## CHCl3 in Pnma
r²SCAN+rVV10 results
incompressibility: 10 GPa

## tetragonal UCoGa₅ in No. 123
r²SCAN results
calculated band-gap energy: 0.00 eV
experiment: band gap 0 eV (a metal, no gap)

## orthorhombic Ca₃NiP₄ in No. 71
r²SCAN results
ΔHf: -1.04 eV per atom

## orthorhombic CsCu₂NbTe₄ in No. 33
r²SCAN+rVV10 results
shear modulus: 12.3 GPa
Young's modulus: 30.7 GPa
transverse contraction ratio: 0.25
mass density: 5.65 g/cm3
modulus of hydrostatic compression: 19.5 GPa
universal anisotropy index (5G_V/GR + KV/KR − 6): 1.6

## trigonal CoTeS in No. 156
r²SCAN+rVV10 results
mean imaginary dielectric constant ε₂ due to interband transitions at wavelengths of 800 to 2500 nm: 24

## DyPdPb in P-62m
r²SCAN results
real part of the dielectric function at 633 nm: -1.1
imaginary permittivity ε″ at 633 nm: 23

## La2IrAu3Al4 in P-4m2
r²SCAN results
incompressibility: 110 GPa

## TiPtCuGa in F-43m
HSE06 results
calculated band-gap energy: 0.00 eV

## tetragonal ScRhIn₄Ga in No. 123
r²SCAN results
ΔHf: -0.45 eV per atom

## tetragonal Cs₂YbCl₄ in No. 139
r²SCAN+rVV10 results
average volume of cesium atoms by Bader partitioning: 39.3 Å3
average volume of ytterbium atoms by Bader partitioning: 15.5 Å3
average volume of chlorine atoms by Bader partitioning: 34.6 Å3

## orthorhombic La₂AuSn in No. 38
r²SCAN results
shortest Au–Sn bond length: 3.03 Å
shortest La–Au bond length: 3.20 Å

## orthorhombic CsBi₂Cl₇ in No. 65
r²SCAN+rVV10 results
electron m* (∥ c): 0.096 m_e
electron effective mass along [100]: 1.3 m_e
b-axis electron effective mass: 1.8 m_e

## orthorhombic Ca₂RuPtSn₄ in No. 38
r²SCAN results
absorption cross section per unit volume of a small sphere in water from 400 to 700 nm: 15 μm²/μm³
absorption cross section per unit volume of a small sphere in water from 700 to 1350 nm: 7.1 μm²/μm³

## hexagonal GdCuPb in No. 186
r²SCAN results
stiffness matrix element C11: 145 GPa
stiffness matrix element C12: 56.9 GPa
stiffness matrix element C13: 43.3 GPa
stiffness matrix element C33: 109 GPa
stiffness matrix element C44: 59.0 GPa

## monoclinic In(TeO₃)Cl in No. 14
r²SCAN+rVV10 results
in-plane conduction-band effective mass: 1.3 m_e
DOS effective mass md* of the conduction band: 2.1 m_e
effective DOS Nc (T = 300 K): 7.5e+19 cm⁻³
energy separation to the next conduction band: 0.00 eV
mh*: 4.6 m_e
in-plane mh*: 3.4 m_e

## tetragonal Sr₂CuAu₄Ga₃ in No. 115
r²SCAN results
resistivity × MFP, worst axis: 21.5 ×10⁻¹⁶ Ω m²